gaseous WF5(NEt2), name: (diethylamido)pentafluorotungsten by G0W0@ωB97X-D3(BJ)//ωB97X-D3(BJ) (remark: not checked against measurements) → binding energy of occupied level 7 (counted from the highest, with levels of like energy grouped) 14.3 eV, binding energy of occupied level 8 (counted from the highest, with levels of like energy grouped) 14.9 eV, binding energy of occupied level 9 (counted from the highest, with levels of like energy grouped) 14.9 eV, binding energy of occupied level 10 (counted from the highest, with levels of like energy grouped) 15.0 eV, binding energy of occupied level 11 (counted from the highest, with levels of like energy grouped) 15.3 eV, binding energy of occupied level 12 (counted from the highest, with levels of like energy grouped) 15.5 eV
InSb, point defect Sc(In), Δμi = 0 for all elements, relative to the elemental phases by rev-vdW-DF2 with HSE06 band edges (remark: an unsure finite-size correction; not checked against measurements) → formation energy with Fermi level in mid gap -0.54 eV, most stable charge with Fermi level in mid gap 0.00 e